r2SCAN+D4 run on Bi5Cu6Au(P2Se6)6 (C2, No. 5) finished: ρ = 5.37 g cm⁻³, decomposition energy (negative if stable) = 19 meV per atom
r2SCAN+rVV10 run on CuAlBr4 (P-42c, No. 112) finished: ρ = 4.08 g cm⁻³, decomposition energy (negative if stable) = -13 meV per atom, cohesive energy of the solid = 3.26 eV atom⁻¹
r2SCAN+rVV10 run on K5Pd7Sc5Te19 (P3m1, No. 156) finished: ρ = 5.96 g cm⁻³, decomposition energy (negative if stable) = 52 meV per atom, cohesive energy of the solid = 3.83 eV atom⁻¹, DOS at EF = 0.30 per eV per atom
r2SCAN run on Nb16Co16GaGe15 (I-43m) finished: ρ = 8.17 g cm⁻³, decomposition energy (negative if stable) = 15 meV per atom, cohesive energy of the solid = 5.46 eV atom⁻¹, DOS at EF = 0.30 per eV per atom
r2SCAN+rVV10 run on TlO(OH) (P21/c, No. 14) finished: ρ = 8.87 g cm⁻³, decomposition energy (negative if stable) = -3 meV per atom, cohesive energy of the solid = 3.53 eV atom⁻¹
r2SCAN run on MnCoNiSi (F-43m) finished: ρ = 7.30 g cm⁻³, decomposition energy (negative if stable) = 43 meV per atom, cohesive energy of the solid = 4.78 eV atom⁻¹, DOS at EF = 0.34 per eV per atom
r2SCAN run on Li12O4ICl3 (Im-3m) finished: ρ = 2.61 g cm⁻³, decomposition energy (negative if stable) = 62 meV per atom, cohesive energy of the solid = 3.66 eV atom⁻¹
rev-vdW-DF2 run on SrIrPb2 (Cmcm, No. 63) finished: ρ = 11.11 g cm⁻³, decomposition energy (negative if stable) = 70 meV per atom, DOS at EF = 0.55 per eV per atom
r2SCAN run on Nb2Co12P7 (P-6, No. 174) finished: ρ = 7.85 g cm⁻³, decomposition energy (negative if stable) = -15 meV per atom, cohesive energy of the solid = 5.04 eV atom⁻¹, DOS at EF = 0.37 per eV per atom
r2SCAN+rVV10 run on LaNbO4 (P21/c) finished: ρ = 6.02 g cm⁻³, decomposition energy (negative if stable) = 24 meV per atom, cohesive energy of the solid = 7.18 eV atom⁻¹; vs measured: LaNbO4 (monoclinic, C2/c): density = 5.906 g/cm³ (powder, X-ray density, XRD unit cell)
r2SCAN run on ordered LiTa0.25Nb0.75O3 (R3, No. 146) finished: ρ = 5.34 g cm⁻³, decomposition energy (negative if stable) = 1 meV per atom, cohesive energy of the solid = 6.22 eV atom⁻¹
r2SCAN run on ZrCu2Zn (Fm-3m) finished: ρ = 8.06 g cm⁻³, decomposition energy (negative if stable) = -3 meV per atom, cohesive energy of the solid = 3.99 eV atom⁻¹, DOS at EF = 0.31 per eV per atom
r2SCAN+rVV10 run on MgIn2Te4 (R-3m, No. 166) finished: ρ = 5.34 g cm⁻³, decomposition energy (negative if stable) = 10 meV per atom, cohesive energy of the solid = 3.04 eV atom⁻¹; vs measured: MgIn2Te4 (β-Cu2HgI4 type, I-42m): density = 5.39 g/cm³
r2SCAN run on LaBeB5 (P4mm, No. 99) finished: ρ = 4.34 g cm⁻³, decomposition energy (negative if stable) = 120 meV per atom, cohesive energy of the solid = 5.96 eV atom⁻¹, DOS at EF = 0.15 per eV per atom
r2SCAN run on Ba3WO6 (Cc) finished: ρ = 6.99 g cm⁻³, decomposition energy (negative if stable) = -27 meV per atom, cohesive energy of the solid = 6.05 eV atom⁻¹
r2SCAN+rVV10 run on RbFeSe2 (C2/c, No. 15) finished: ρ = 4.29 g cm⁻³, decomposition energy (negative if stable) = -51 meV per atom, cohesive energy of the solid = 3.72 eV atom⁻¹
r2SCAN run on TlMgHgNbO6 (R3) finished: ρ = 8.38 g cm⁻³, decomposition energy (negative if stable) = 75 meV per atom, cohesive energy of the solid = 4.61 eV atom⁻¹
r2SCAN run on K4Ce3O7(O2) (Cm, No. 8) finished: ρ = 4.41 g cm⁻³, decomposition energy (negative if stable) = 145 meV per atom, cohesive energy of the solid = 5.11 eV atom⁻¹
r2SCAN run on CuSbSe (Pnma, No. 62) finished: ρ = 5.90 g cm⁻³, decomposition energy (negative if stable) = 0 meV per atom, cohesive energy of the solid = 3.16 eV atom⁻¹, DOS at EF = 0.02 per eV per atom
r2SCAN+rVV10 run on Ba3AuO4 (Cmmm, No. 65) finished: ρ = 7.30 g cm⁻³, cohesive energy of the solid = 4.98 eV atom⁻¹
r2SCAN+D4 run on Te6S3O20 (Pm, No. 6) finished: ρ = 4.59 g cm⁻³, decomposition energy (negative if stable) = 32 meV per atom
r2SCAN run on ZnScGaTiO6 (P21/m, No. 11) finished: ρ = 4.63 g cm⁻³, cohesive energy of the solid = 5.75 eV atom⁻¹
OFR2 run on MgTi3N4 (Pm-3m, No. 221) finished: ρ = 4.95 g cm⁻³, DOS at EF = 0.25 per eV per atom
r2SCAN run on ScZrRhAg (P4/nmm) finished: ρ = 7.70 g cm⁻³, decomposition energy (negative if stable) = 105 meV per atom, cohesive energy of the solid = 4.99 eV atom⁻¹, DOS at EF = 0.75 per eV per atom